Simulation summary

With RPBE//rev-vdW-DF2, we obtain for CH2CHCHCH* on Hf/N-terminated HfN(100) (remark: the same calculation in rev-vdW-DF2 missed its lab check) a formation energy referenced to gas-phase CH4 and H2 of 4.82 eV.
Calculations on SiH3SiHSiH3 adsorbed on Co/Si-terminated CoSi(100) precovered with 0.6 iPr-dad per nm² (1.56 nm² cell, iPr-dad: 1,4-diisopropyl-1,4-diazabutadiene) with optB88-vdW//rev-vdW-DF2 (remark: the same calculation in rev-vdW-DF2 missed its lab check on clean surfaces; the clean surface's cell may differ in width) yield a change in E_ads with respect to the pristine surface (positive = less strongly bound) of -0.13 eV.
With DD-PBE0 on HSE06 geometries, we obtain for a pair made of a H interstitial defect and a substitutional S impurity at the O site (H(i)–S(O)) in low quartz (silicon(IV) oxide) (charge 0, spin 1/2, about C1 symmetry, nucleus: Si with 3 O at 1.60 to 1.61 Å and 1 S at 2.08 Å, 2.91 Å from the atom with the most spin) (remark: this charge is never the stable one) a Voronoi atomic spin population ρ of 0.007 electrons.
Calculations on interstitial Fe in monoclinic HfO2 [P21/c] (net spin 3 μB at charge +1 and 2 μB at charge 0) with r2SCAN (remark: this method missed its lab check) yield a transition level ε(+/0) measured from the VBM of 3.62 eV and a transition level ε(+/0) measured down from the CBM of 0.97 eV.
With binary-encounter-Bethe (BEB) theory on G0W0 levels//ωB97X-D3(BJ), we obtain for gaseous SiCl(NMe2)2 (name: chlorobis(dimethylamido)silicon) (remark: not checked against measurements) a total electron ionization cross section at 50 eV of 22.9 Å², a total electron ionization cross section at 70 eV of 23.9 Å², a total electron ionization cross section at 100 eV of 23.1 Å², a total electron ionization cross section at 200 eV of 18.0 Å², a total electron ionization cross section at 500 eV of 10.4 Å² and a total electron ionization cross section at 1000 eV of 6.27 Å².
Calculations on the band of the N-C stretch of CH3 bonded to N (mixed with the C-C stretch of CH3 bonded to C; the 3rd highest in wavenumber of 3 such; 3 modes per cell) at the reacting site after the step Hf(NEtMe)4 → Hf(NEtMe)3* + NEtMe* on clean Ge(100)-p(2×2) with buckled dimers (1.3 nm² supercell) with rev-vdW-DF2 (remark: not checked against measurements; the product may have lower forms) yield an absolute IR intensity A per cell (E-field perpendicular to the surface) of 14 km/mol.
Calculations on Rh on Zn's site in wurtzite ZnO [P63mc] (charge +1, spin 1, about C3v symmetry, nucleus: Zn with 4 O at 1.96 to 1.97 Å, 3.34 Å from the atom with the most spin, mean of 6 alike) with r2SCAN on HSE06 geometries (remark: the isotropic part lacks core polarization) yield an isotropic hyperfine coupling constant of ⁶⁷Zn of 1.32 MHz and a ⁶⁷Zn anisotropic hyperfine constant b (A∥ = a + 2b) of -0.52 MHz.
Calculations on the aqueous conversion of [CeF4(H2O)3]⁻ (distorted capped trigonal prismatic, doublet) to [CeF4(H2O)2]⁻ (octahedral, doublet) (H₂O(l) used to balance the equation) with r2SCAN-D4/SMD//B3LYP-D4 with no outer waters (remark: not checked against measurements; Ce's f orbital was held fixed, which can move it by several kJ/mol) yield a ΔG° at 25 °C of -7.5 kJ mol⁻¹.